- SnS2, nanosheet: r2SCAN+D3(BJ) electron affinity 5.13 eV
- Bi2Te3, sheet, two layers, turned 180°, Te over Te: r2SCAN+D3(BJ) electron affinity 4.22 eV
- PtSe2, nanosheet, 2L, θ = 180°, Se aligned over a deeper Se atom: HSEsol (remark: doubtful) electron affinity 4.50 eV
- InS, nanosheet, bilayer, one layer rotated by 180°, S directly above In: vdW-DF-cx electron affinity 4.57 eV
- GeC, sheet, two layers, turned 180°, C over a hollow: PBEsol electron affinity 3.56 eV
- WSSe, sheet, two layers, parallel, S over Se: LAK (remark: doubtful) electron affinity 3.18 eV
- WS2, sheet, two layers, turned 180°, S over a hollow: PBEsol electron affinity 3.92 eV
- GeBi2Te4, nanosheet, 2L, θ = 180°, Te aligned over a deeper Te atom: PBE (remark: doubtful) electron affinity 3.87 eV
- InGaSSe, nanosheet, parallel bilayer, S-on-Se stacking: PBE+D3(BJ) (remark: doubtful) electron affinity 4.01 eV
- WSTe, nanosheet: HSE06 (remark: doubtful) electron affinity 2.87 eV
- Bi2SeTe2, sheet: r2SCAN (remark: doubtful) electron affinity 4.72 eV
- InSe, nanosheet, bilayer, one layer rotated by 180°, Se directly above In: PBE+D3 electron affinity 4.55 eV
- InGaSe2, nanosheet, bilayer, parallel stacking, Se above a hollow site: HSE06 (remark: doubtful) electron affinity 4.37 eV
- BiSbSe2Te, nanosheet, 180°-twisted bilayer, Se-on-Se stacking: rVV10 electron affinity 5.03 eV
- GaSe, nanosheet, parallel bilayer, Se-on-Se stacking: rev-vdW-DF2 electron affinity 4.27 eV
- InGaTe2, sheet, two layers, parallel, Te over Te: SCAN (remark: doubtful) electron affinity 4.21 eV